| Compound | Space group | Case | Theory | Result | experimental value |
|---|---|---|---|---|---|
| LiScS2 | I41/amd | - | r2SCAN | mass per unit volume 2.71 g/cm^3; energy relative to competing phases 26 meV atom⁻¹; cohesive energy E<sub>c</sub> 4.88 eV/atom | - |
| tetragonal Cu<sub>4</sub>NiS<sub>4</sub> | I4/m, No. 87 | - | r2SCAN | mass per unit volume 4.89 g/cm^3; energy relative to competing phases 41 meV atom⁻¹; cohesive energy E<sub>c</sub> 3.84 eV/atom; total density of states (TDOS) at E<sub>F</sub> 0.59 per eV per atom | - |
| trigonal CuGeSeI | P3m1, No. 156 | - | r2SCAN+rVV10 | mass per unit volume 5.33 g/cm^3; energy relative to competing phases 99 meV atom⁻¹; cohesive energy E<sub>c</sub> 3.25 eV/atom | - |
| Na3Mn2SbO6 | C2/m | - | PBE | mass per unit volume 4.54 g/cm^3; energy relative to competing phases 114 meV atom⁻¹; cohesive energy E<sub>c</sub> 4.23 eV/atom | - |
| triclinic Na<sub>2</sub>Cu<sub>2</sub>Si<sub>4</sub>O<sub>11</sub> | P-1, No. 2 | - | PBE | mass per unit volume 2.79 g/cm^3; energy relative to competing phases 36 meV atom⁻¹; cohesive energy E<sub>c</sub> 5.40 eV/atom | - |
| orthorhombic NaEuAu<sub>2</sub> | Amm2, No. 38 | - | r2SCAN | mass per unit volume 9.24 g/cm^3; energy relative to competing phases 21 meV atom⁻¹; cohesive energy E<sub>c</sub> 3.14 eV/atom; total density of states (TDOS) at E<sub>F</sub> 0.46 per eV per atom | - |
| orthorhombic Sr(ClO<sub>4</sub>)<sub>2</sub> (strontium perchlorate) | Fddd, No. 70 | - | r2SCAN+rVV10 | mass per unit volume 3.51 g/cm^3; energy relative to competing phases 68 meV atom⁻¹; cohesive energy E<sub>c</sub> 3.27 eV/atom | Sr(ClO4)2 (phase not stated): density 2.973 g/cm³ |
| hexagonal BaCd<sub>2</sub>P<sub>2</sub> | P6<sub>3</sub>/mmc, No. 194 | - | r2SCAN | mass per unit volume 5.47 g/cm^3; energy relative to competing phases 17 meV atom⁻¹; cohesive energy E<sub>c</sub> 2.93 eV/atom | - |
| orthorhombic ScPt<sub>2</sub>Ga | Pnma, No. 62 | - | r2SCAN | mass per unit volume 12.48 g/cm^3; energy relative to competing phases 67 meV atom⁻¹; cohesive energy E<sub>c</sub> 5.60 eV/atom; total density of states (TDOS) at E<sub>F</sub> 0.50 per eV per atom | - |
| cubic LuOCl (lutetium oxychloride) | P2<sub>1</sub>3, No. 198 | - | r2SCAN | mass per unit volume 7.33 g/cm^3; cohesive energy E<sub>c</sub> 6.08 eV/atom | - |
| monoclinic BaFe<sub>2</sub>O<sub>4</sub> (barium monoferrite) | C2, No. 5 | - | r2SCAN+U | mass per unit volume 4.52 g/cm^3 | BaFe2O4 (hexagonal, P63/mmc): density 4.78 g/cm³ (298 K, X-ray) |
| orthorhombic La<sub>4</sub>Pt<sub>5</sub>Bi | Pmmm, No. 47 | no spin | PBE | mass per unit volume 11.69 g/cm^3; cohesive energy E<sub>c</sub> 5.75 eV/atom; total density of states (TDOS) at E<sub>F</sub> 0.64 per eV per atom | - |
| B2 ZrOs | - | - | r2SCAN | mass per unit volume 13.33 g/cm^3; energy relative to competing phases -114 meV atom⁻¹; cohesive energy E<sub>c</sub> 7.53 eV/atom; total density of states (TDOS) at E<sub>F</sub> 0.18 per eV per atom | - |
| (SeCl3)(SO3Cl) | P21 | - | r2SCAN+D4 | mass per unit volume 2.50 g/cm^3; energy relative to competing phases 13 meV atom⁻¹ | - |
| monoclinic Ba<sub>5</sub>Nb<sub>2</sub>O<sub>9</sub>(O<sub>2</sub>) | C2, No. 5 | - | r2SCAN | mass per unit volume 6.15 g/cm^3; cohesive energy E<sub>c</sub> 5.97 eV/atom | - |
| rhombohedral Ca<sub>5</sub>Sb<sub>2</sub>Te<sub>3</sub>Cl<sub>10</sub> | R-3m, No. 166 | - | r2SCAN+rVV10 | mass per unit volume 3.39 g/cm^3; energy relative to competing phases 28 meV atom⁻¹; cohesive energy E<sub>c</sub> 3.98 eV/atom | - |
| triclinic BiGeTaO<sub>6</sub> | P-1, No. 2 | - | r2SCAN+rVV10 | mass per unit volume 8.83 g/cm^3; energy relative to competing phases 37 meV atom⁻¹; cohesive energy E<sub>c</sub> 5.81 eV/atom | - |
| monoclinic Be<sub>2</sub>BPN<sub>4</sub> | Pc, No. 7 | - | r2SCAN | mass per unit volume 3.32 g/cm^3; energy relative to competing phases 33 meV atom⁻¹; cohesive energy E<sub>c</sub> 5.73 eV/atom | - |
| Na3VOS3 | Cmc21 | - | PBE | mass per unit volume 2.21 g/cm^3; energy relative to competing phases -23 meV atom⁻¹; cohesive energy E<sub>c</sub> 4.00 eV/atom | - |
| trigonal Tl<sub>2</sub>Zr<sub>5</sub>Se<sub>8</sub>Br<sub>6</sub> | P-3, No. 147 | - | r2SCAN+rVV10 | mass per unit volume 5.44 g/cm^3; energy relative to competing phases 14 meV atom⁻¹; cohesive energy E<sub>c</sub> 4.57 eV/atom | - |
| monoclinic Li<sub>2</sub>MgSnSe<sub>4</sub> | P2/m, No. 10 | - | r2SCAN+rVV10 | mass per unit volume 4.75 g/cm^3; energy relative to competing phases 27 meV atom⁻¹; cohesive energy E<sub>c</sub> 3.48 eV/atom | Li2MgSnSe4 (orthorhombic): density 3.867 g/cm³ (calculated from X-ray cell) |
| trigonal NiCoMnO<sub>6</sub> | P312, No. 149 | - | r2SCAN+U | mass per unit volume 4.66 g/cm^3; energy relative to competing phases 170 meV atom⁻¹ | - |
| cubic LiAsF<sub>6</sub> (lithium hexafluoroarsenate) | Fm-3m, No. 225 | - | r2SCAN | mass per unit volume 3.08 g/cm^3; cohesive energy E<sub>c</sub> 3.79 eV/atom | - |
| tetragonal Li<sub>10</sub>Co<sub>2</sub>O<sub>7</sub> | I-4m2, No. 119 | - | r2SCAN | mass per unit volume 3.00 g/cm^3; energy relative to competing phases 63 meV atom⁻¹; cohesive energy E<sub>c</sub> 4.16 eV/atom | - |
| AgOsF6 | R-3 | - | r2SCAN | mass per unit volume 5.62 g/cm^3; cohesive energy E<sub>c</sub> 3.89 eV/atom | - |
| tetragonal EuS<sub>3</sub> | P-42<sub>1</sub>m, No. 113 | - | r2SCAN+D3 | mass per unit volume 4.90 g/cm^3; energy relative to competing phases 99 meV atom⁻¹; total density of states (TDOS) at E<sub>F</sub> 0.09 per eV per atom | - |
| orthorhombic SrBiO<sub>2</sub>Cl | Cmmm, No. 65 | - | r2SCAN+rVV10 | mass per unit volume 6.05 g/cm^3; energy relative to competing phases 34 meV atom⁻¹; cohesive energy E<sub>c</sub> 4.56 eV/atom | - |
| LaAuGe | P-6m2 | no spin | r2SCAN | mass per unit volume 9.37 g/cm^3; cohesive energy E<sub>c</sub> 4.69 eV/atom; total density of states (TDOS) at E<sub>F</sub> 0.613 per eV per atom | - |
| orthorhombic BaCeO<sub>3</sub> (barium cerate) | Pnma, No. 62 | - | r2SCAN | mass per unit volume 6.61 g/cm^3; energy relative to competing phases 98 meV atom⁻¹; cohesive energy E<sub>c</sub> 6.24 eV/atom | density 6.355 g/cm³ (perovskite type, X-ray cell volume) |
| triclinic Li<sub>3</sub>Cu<sub>3</sub>V<sub>2</sub>O<sub>8</sub> | P1, No. 1 | - | r2SCAN | mass per unit volume 4.18 g/cm^3; energy relative to competing phases 25 meV atom⁻¹; cohesive energy E<sub>c</sub> 4.98 eV/atom | - |
| LuRh | Pm-3m | - | PBE | mass per unit volume 12.15 g/cm^3; energy relative to competing phases -138 meV atom⁻¹; cohesive energy E<sub>c</sub> 5.88 eV/atom; total density of states (TDOS) at E<sub>F</sub> 0.39 per eV per atom | - |
| NaCu3Te2 | R-3m | - | r2SCAN+rVV10 | mass per unit volume 6.42 g/cm^3; energy relative to competing phases 55 meV atom⁻¹; cohesive energy E<sub>c</sub> 3.37 eV/atom | - |